DFT results

Formula & Symmetry & System & Theory & Remark & Energy of formation [eV] \\
\hline
La2IrRh3Ga4 & P-4m2, No. 115 & neutral nitrogen interstitial, 30-atom cell, from the pure elements & DFT-r2SCAN & - & 0.09 \\
NbVW2 & F-43m, No. 216 & neutral antisite niobium on the tungsten sublattice (next to 4 V and 4 W), 32-atom cell, from the pure elements & DFT-HSE06 & doubtful: it includes the strain energy of another functional's geometry & 0.33 \\
Mg2Pt6B & P4/mmm, No. 123 & neutral vacant magnesium site, 36-atom cell, from the pure elements & DFT-HSE06 & doubtful: it includes the strain energy of another functional's geometry & 4.09 \\
Ca2RhPt3Sn4 & P-4m2, No. 115 & neutral antisite platinum on the tin sublattice (site 2 of 3), 30-atom cell, from the pure elements & DFT-PBEsol & - & 0.65 \\
WMoSSe3 & - & neutral vacant selenium site (site 2 of 3) in a sheet, 36-atom cell, from the pure elements & DFT-PBEsol & - & 2.73 \\
Ca2Pt4AuSn3 & P-4m2 & neutral Pt vacancy (site 1 of 3), 30-atom cell, from the pure elements & DFT-PBEsol & - & 1.35 \\
Zr6IrTe2 & P31m, No. 157 & neutral vacant tellurium site, 27-atom cell, from the pure elements & DFT-r2SCAN & - & 4.36 \\
KIBr2 & R-3m, No. 166 & neutral vacant potassium site, 28-atom cell, from the pure elements & DFT-r2SCAN & - & 4.51 \\